With optB88-vdW//r²SCAN+rVV10, we obtain for the reaction O-H* + Mo(NtBu)2(NMe2)2 → O-Mo(NtBu)2(NMe2)* + HNMe2 (Mo(NtBu)2(NMe2)2 = bis(tert-butylimido)bis(dimethylamido)molybdenum) at a full inhibitor layer of butylphosphonic acid (bound by BuPO3H2 + OH* → PC4H10O3* + H2O; 5.4 per nm²), less one molecule per cell, on a-Al<sub>2</sub>O<sub>3</sub> slab with 7.2 surface OH per nm² (1.11 nm² cell) (remark: not checked against measurements; from a constrained structure, not a true saddle; one patch of a glass that a learned potential made; the reference layer relaxed to a lower form; the slab has a lower form) a transition-state energy referenced to the reactants at infinite separation of 7.75 eV and a ΔE‡ shift of the TS level by the inhibitor (inhibited − uninhibited, best site on each) of 9.03 eV.

With r²SCAN, we obtain for monoclinic P21/c ZrO<sub>2</sub> doped with 3.12% Ti on the cation sites (stress-free, one quasi-random Zr31TiO64 cell) (remark: not checked against measurements) a ⟨ε<sub>∞</sub>⟩ of 4.91.

Calculations on wurtzite AlN alloyed with Sc at 41.7% of the cation sites ((0001) film at +2% biaxial strain, one quasi-random Al28Sc20N48 cell) with r²SCAN+rVV10 (remark: this method missed its lab check; functionals disagree widely) yield a thickness-extensional coupling factor squared, k_t² of 44.1 %.

With vdW-DF2, we obtain for H* on clean Pd(111) (coverage 0.95 per nm²) a shortest bond from adsorbate H to surface Pd of 1.82 Å.